the reaction AlF2I* → AlFI* + F* on NiAl(100) was studied in non-spin-polarized r2SCAN+rVV10//rev-vdW-DF2 (remark: the same calculation in rev-vdW-DF2 missed its lab check; these minima needn't be the lowest), where its E_TS − E_min, with min the local minimum just before the transition state equals 0.623 eV and its reverse E_a from the product-side minimum next to the TS equals 0.022 eV.
Within non-spin-polarized r2SCAN+rVV10//rev-vdW-DF2, Al(CH3)F2* dissociation into AlF2* and CH3* on Pt(111) (remark: the same calculation in rev-vdW-DF2 missed its lab check; these minima needn't be the lowest) is found to have an E_TS − E_min, with min the local minimum just before the transition state of 0.097 eV and a reverse E_a from the product-side minimum next to the TS of 0.454 eV.